DFT results

With r²SCAN+rVV10, we obtain for a free-standing h-BN monolayer with one CO molecule on it and a four-atom pore (one N and its three neighbours removed) whose 6 edge atoms are replaced by O (at the vdW adsorption minimum) a shortest distance from the molecule's O to the sheet's O of 3.16 Å, a shortest O(molecule)–B(sheet) distance of 3.42 Å, a O-C bond length in the molecule of 1.135 Å, a largest shift in position of a sheet atom of 0.10 Å and a total magnetic moment of 0.00 μB.